monoclinic Sc₂FeGe₂ (space group C2/m) by r2SCAN meta-GGA → largest atomic moment 2.29 μB, magnetisation 0.00 T, size of the spin polarisation at Fermi level 0.00 %, lead of parallel spins over the best other order -45 meV per magnetic atom